First-principles data

formula  case  functional  remark  result
reaction Al(acac)(CH3)2* → Al(CH3)2* + acac* on Ru(10-15)  acac: acetylacetonate  r2SCAN+rVV10//rev-vdW-DF2  this method puts whole depositions too far uphill  reaction energy E_rxn, non-interacting separate adsorbates -0.26 eV
reaction of adsorbed HCOOH with adsorbed F to give adsorbed HCOO and adsorbed HF on Mo(110) pre-covered with 7.1 F atoms per nm²  slab area 1.12 × 10⁻¹⁴ cm² per cell  rev-vdW-DF2  not checked against measurements; the layer rearranges into a higher form than its reference, and a lower one may exist; an adsorbed state may be short-lived  reaction energy E_rxn, non-interacting separate adsorbates 0.30 eV
the reaction cyclo[C(CH2CH3)(O)CHCHCHCH]* → cyclo[C(CH2CH3)(O)CHCCHCH]* + H* on Rh(211)  -  r2SCAN+rVV10//rev-vdW-DF2  not checked against measurements; the slab's lower magnetic state isn't used  reaction energy E_rxn, non-interacting separate adsorbates 0.05 eV
a-SiO2 with an OH site density of 4.1 sites/nm²  reaction W(CO)6 → W(CO)5* + CO at a full inhibitor layer of (dimethylamino)trimethylsilane (bound by SiMe3(NMe2) + H* → SiC3H9* + C2H7N; 2.8 per nm²), 1.45 nm² of surface per supercell  HSE06-D3(BJ)//r2SCAN+rVV10  not checked against measurements; one patch of a glass that a learned potential made; the slab has a lower form  energy change of reaction from isolated reactants to adsorbed products 1.23 eV; net reaction energy with reactants and products at infinite separation 1.33 eV
the reaction WO2(C2H5)Cl* → WO2(C2H4)Cl* + H* on W(110)  -  r2SCAN+rVV10//rev-vdW-DF2  this method puts whole depositions too far uphill  reaction energy E_rxn, non-interacting separate adsorbates -1.17 eV
Cl-terminated Si(100)-(2×1), one Cl per surface dimer atom  reaction Cl* + SiH4 → H* + SiH3Cl, 1.18 nm² of surface per supercell  rev-vdW-DF2//r2SCAN+rVV10  not checked against measurements; the gaseous product is hardly bound there  energy change of reaction from isolated reactants to adsorbed products 0.11 eV